Computed values

Compound	Case	Theory	Remark	¹¹⁵In quadrupolar coupling constant C_Q [MHz]	Asymmetry ηQ of the quadrupole coupling tensor
amorphous InGaZnO4	In atom (neighbours O at 2.15, 2.16, 2.25, 2.34 and 2.42 Å; H at 1.79 Å; nearest metal Zn at 3.06 Å; 1.79 Å from the defect) at an O vacancy holding one H (charge -1; as H on metal; the missing O was bonded to 1 In, 1 Ga and 1 Zn; nearest metals In at 1.8 Å, Zn at 1.9 Å, Ga at 2.1 Å, In at 2.7 Å and In at 3.5 Å)	r²SCAN	such values missed their lab check, which had only other elements; a learned potential made the glass; it may ionize in a larger cell; metals trap two of the electrons, and in HSE06 such forms are almost never as stable as charge +1	-223	0.53